Calculated properties

We ran WC on Ba$_{2}$SrScO$_{6}$ [Fm-3m] (pressure: 8 GPa) and found that its near-Fermi-level density of states (DOS, window half-width ≈ 0.2 eV) is 1.346 states/eV per atom.